DFT results

Crystal & Space group & Case & Theory & Surface formation energy [J m⁻²] \\
\hline
Ca$_2$CdAs$_2$(110) slab & #36 & 12.4 Å slab & hybrid DFT (HSE06) & 0.9 \\